Simulation summary

| Crystal | Symmetry | Method | Remark | Result |
|---|---|---|---|---|
| CsTlOsCl6 | C2, monoclinic | r2SCAN+rVV10 | - | magnetic moment 0.00 μB per atom |
| Mg3Pt7 | C2/m, monoclinic | DFT-r2SCAN | - | volume-normalized absorption cross section of a small nanosphere in water (400–700 nm) 15 μm²/μm³; volume-normalized absorption cross section of a small nanosphere in water (700–1350 nm) 3.9 μm²/μm³ |
| Sc8CS3 | R-3m, rhombohedral | DFT-r2SCAN | - | 3d-projected electron count per Sc site in the occupied bands 1.9; EF-referenced center of mass of the occupied Sc 3d partial DOS -2.02 eV; 2p-projected electron count per C site in the occupied bands 3.5; EF-referenced center of mass of the occupied C 2p partial DOS -2.96 eV; 3p-projected electron count per S site in the occupied bands 4.7; EF-referenced center of mass of the occupied S 3p partial DOS -5.50 eV |
| La2ON | R-3m, rhombohedral | DFT-r2SCAN | - | average volume per atom 17.8 Å^3/atom |
| YbNiC2 | Amm2, orthorhombic | DFT-r2SCAN | - | B0 141 GPa |
| Ni5Pt3 | Cmmm, orthorhombic | DFT-r2SCAN | - | NN Ni–Pt separation 2.53 Å |
| Zr3NiIr2In2Al | Amm2, orthorhombic | DFT-r2SCAN | - | avg. Im ε_inter for λ from 800 to 2500 nm 28 |
| Pt2ZnAl | P4/mmm, tetragonal | DFT-r2SCAN | - | ρ × λ (worst axis) 15.2 ×10⁻¹⁶ Ω m² |
| GdAu | Pm-3m, cubic | DFT-r2SCAN | - | 5d-projected electron count per Gd site in the occupied bands 2.2; EF-referenced center of mass of the occupied Gd 5d partial DOS -2.62 eV; 4f-projected electron count per Gd site in the occupied bands 7.1; EF-referenced center of mass of the occupied Gd 4f partial DOS -5.89 eV; 5d-projected electron count per Au site in the occupied bands 9.6; EF-referenced center of mass of the occupied Au 5d partial DOS -4.96 eV |
| CaCuF4 | Cmc21, orthorhombic | r2SCAN+U | - | NN Cu–F separation 1.89 Å; NN Ca–F separation 2.29 Å |
| Sr4In5Ge2 | P2/m, monoclinic | DFT-r2SCAN | - | real part of the dielectric function at 633 nm -1.2; optical dielectric constant (imaginary part, 633 nm) 15 |
| PuRuB4 | Cmmm, orthorhombic | DFT-r2SCAN | metallic, and in good metals electrons carry most of the heat | bulk-to-shear modulus ratio 1.19; longitudinal wave speed cL 6.83 km/s; vt 4.30 km/s; average speed of sound 4.73 km/s; Debye temperature 648 K; κ_min 1.8 W/m·K |
| Hf2Co2Pt2ZnAl | P-4m2 | DFT-r2SCAN | - | enthalpy of formation -0.77 eV/atom |
| Sc5As4P | I4/m, tetragonal | DFT-r2SCAN | - | EF-referenced center of mass of the occupied P 3p partial DOS -2.70 eV |
| La5AcN6 | C2/m, monoclinic | DFT-r2SCAN | - | Fermi-level DOS including spin-orbit effects 0.012 per eV per atom |
| Zr3Rh2Au3 | P-62m, hexagonal | DFT-r2SCAN | - | B0 156 GPa |